formula  case  functional  remark  result
bare cubic TaN(100), distorted  Mo(C6H6)2 adsorbed, 1.54 nm² cell  r2SCAN+rVV10  a lower, reacted state exists; a structure isn't fully relaxed; the ideal slab's distortion is peculiar to this cell  adsorption-induced change in cell dipole moment, positive with the positive end outward 0.10 e Å; ΔWF upon adsorption -0.16 eV; ZPE correction to the adsorption energy -0.10 eV; harmonic adsorption entropy at 250 °C and 1 bar -166 J/(mol K)
TiN(100) (clean surface)  H2 adsorbed on a full inhibitor layer of butyltrihydroxysilane (bound by Si(nBu)(OH)3 → SiC4H11O3* + ½ H2; 5.6 per nm²), 1.78 nm² cell  r2SCAN+rVV10  -  adsorption-induced change in cell dipole moment, positive with the positive end outward 0.00 e Å; ΔWF upon adsorption -0.01 eV; ZPE correction to the adsorption energy 0.03 eV; harmonic adsorption entropy at 250 °C and 1 bar -48 J/(mol K)
H-terminated Si(110) (one H per top-layer Si atom)  MoOCl4 adsorbed, 1.25 nm² cell  r2SCAN+rVV10  an electron probably moves on adsorption  adsorption-induced change in cell dipole moment, positive with the positive end outward -0.71 e Å; ZPE correction to the adsorption energy 0.01 eV; harmonic adsorption entropy at 250 °C and 1 bar -162 J/(mol K)